According to GGA-PBEsol, the (100) surface of Nb3CN2 [C2/m] (14.1 Å film) has a density of states within about 0.2 eV of the Fermi energy of 0.440 states/eV per atom.

According to GGA-PBEsol, a two-dimensional structure of In$_3$Se$_2$S (remark: doubtful) has an IP of 6.02 eV.

According to GGA-PBEsol, an Au-for-Cu substitution in tetragonal CuFe$_2$O$_4$ [I4$_1$/amd] (1 in 4) has a density of states within about 0.4 eV of the Fermi energy of 0.801 states/eV per atom, a spin polarisation near the Fermi level of -82.44 %, a net spin magnetisation per cell of 12 μB and a largest atomic spin magnetic moment of 1.352 μB.

At the GGA-PBEsol level, Pt3Ni4Ge3Si [P3m1] shows a density of states within about 0.4 eV of the Fermi energy of 0.440 states/eV per atom.

According to GGA-PBE, the (110) tetragonal HfBiZn surface [P4/mmm] (6.8 Å film) (remark: doubtful: the cells may differ in a second way, such as a distortion that only some of them made, so their differences needn't come from the stated change) has a density of states within about 0.2 eV of the Fermi energy of 0.447 states/eV per atom.

At the r²SCAN level, W substituting for Mo in A15 Mo3Si [Pm-3n] (16.7% W) shows a density of states within about 0.4 eV of the Fermi energy of 0.447 states/eV per atom.

According to PBE+rVV10L, a neutral In-on-Ga antisite (site 2 of 4) in monoclinic ordered In$_{0.2}$Ga$_{0.8}$As [Cm] (30-atom cell, from the pure elements) (remark: doubtful: it includes the strain energy of another functional's geometry) has a defect formation enthalpy ΔH$_f$ of 0.23 eV.

According to WC, moncheite (PtTe$_2$) has a density of states within about 0.2 eV of the Fermi energy of 0.425 states/eV per atom.

According to r²SCAN, the (010) monoclinic CaCd$_2$C$_3$N$_6$ surface [C2/m] (5.3 Å film) has a CBM depth below vacuum of 2.64 eV.

According to GGA-PBE, a N-for-C substitution (site 3 of 4) in trigonal Si$_2$CGe [P3m1] (1 in 12) has a substitution energy E$_{sub}$ of -0.33 eV.

According to DFT-LDA, a two-dimensional structure of monoclinic ordered Zr$_{0.5}$Ti$_{0.5}$Se$_2$ [P2/m] (2 layers) has a calculated VBM–CBM gap of 0.00 eV.

According to GGA-PBEsol, GeO2 [P6422] (remark: doubtful: it includes the strain energy of another functional's geometry) has an E$_f$ of -1.55 eV atom⁻¹. In experiments on GeO2 (phase not stated), the formation enthalpy is -580 kJ/mol (298 K).

According to GGA-PBE, the (110) zinc-blende CdS surface (12.5 Å film) has a mean distance to the closest neighbouring atom of 2.515 Å, a separation of the film's two opposite outermost atomic planes of 10.77 Å and a shortest interatomic contact of 2.478 Å.

At the HSE level, the (010) surface of Zr4CrN5 [Immm] (4.5 Å film) (remark: doubtful: this k-mesh is coarse for a metal) shows a vacuum work function of 2.57 eV.

At the GGA-PBE level, orthorhombic FeTeS [Pmn2$_1$] shows a harmonic mean of the directional hole effective masses of 0.731 mₑ, a Voigt–Reuss–Hill shear modulus of 86.02 GPa, a Young's modulus (Voigt–Reuss–Hill average) of 206.1 GPa, an isotropic Poisson ratio (VRH) of 0.198 and a speed of sound (longitudinal, polycrystalline) of 5.769 km/s.

According to PBE+D3(BJ), orthorhombic Li$_2$GaAlO$_4$ [C222$_1$] (remark: doubtful: it includes the strain energy of another functional's geometry) has an E$_f$ of -2.43 eV atom⁻¹.